Computed values

With r2SCAN, we obtain for C2/m β-Ga$_2$O$_3$ with 2.5% Ta substitution on the Ga sublattice (9.5×10²⁰ dopants/cm³) (neutral impurity under periodic boundary conditions, site surrounded by 6 O, cell held at the undoped r2SCAN lattice, without spin-orbit coupling) (remark: the same calculation in HSE06 missed its lab check) a Moss–Burstein shift from rigid-band filling of the pure host to the same electron concentration of 1.048 eV, an optical mass for the same number of electrons added to the frozen bands of the undoped host of 0.426 m0 and an unscreened free-carrier plasma energy from rigid filling of the undoped host's conduction bands to the same electron concentration of 1.76 eV.
Calculations on gas-phase negative ion formation via e⁻ + NHCl$_2$ → NCl$_2$ + H⁻ with PBE0-D3(BJ)//ωB97X-D3(BJ) (remark: not checked against measurements) yield a thermochemical threshold at 0 K of 2.59 eV.
With HSE06, we obtain for one H substituting for O in amorphous In-Ga-Zn oxide (In:Ga:Zn = 1:1:4) (averaged over 3 sites with In1Zn3 surroundings) (remark: a learned potential made the glass; not checked against measurements) a H incorporation energy per atom in the vacancy, referenced to H$_2$ gas, charge 0 when empty and +1 when filled, Fermi level at the CBM (negative is favorable) of -0.30 eV and a H incorporation energy per atom in the vacancy, referenced to H$_2$ gas, charge +2 when empty and +1 when filled, Fermi level at the CBM (negative is favorable) of -0.95 eV.
Calculations on the ligand transfer O* + Hhfac → O-H* + hfac*, which hands hfac to a top Zr atom (originally bonded to 6 O) on ZrO$_2$(-111) (monoclinic phase, bare surface) (1.33 nm² surface cell) with r2SCAN+rVV10 (remark: not checked against measurements; no saddle was found) yield an activation energy from the initial state of 0.00 eV.